Calculated properties

Within DFT (r2SCAN), V_O near the SiO<sub>2</sub>/GaN interface on the polar faces of GaN (GaN(0001)/a-SiO<sub>2</sub>, Ga face, interface 1, 5.8 Å into a-SiO<sub>2</sub>, site coordinated by 2 Si, Fermi energy at the GaN valence-band edge, vs. O<sub>2</sub> molecules) (remark: one site in one model; not checked against measurements) is found to have a formation energy (charge 0) of 6.08 eV.
Within RPBE//rev-vdW-DF2, adsorbed W(CH<sub>2</sub>) on Si-terminated tetragonal WSi<sub>2</sub>(112) (remark: the same calculation in rev-vdW-DF2 missed its lab check) is found to have a formation energy (against W(s), CH4(g) and H2(g)) of 1.70 eV.
Within RPBE//rev-vdW-DF2, Al(C2H5)(EtCp) adsorbed on Al/Co-terminated CoAl(110) (remark: the same calculation in rev-vdW-DF2 missed its lab check; the program warned about an electronic state) is found to have a formation energy (against Al(s), CH4(g) and H2(g)) of 8.50 eV.
Within optB88-vdW//rev-vdW-DF2, AlH(EtCp) adsorbed on Al/Ir-terminated IrAl(110) (remark: the same calculation in rev-vdW-DF2 missed its lab check) is found to have a formation energy (against Al(s), CH4(g) and H2(g)) of 4.30 eV.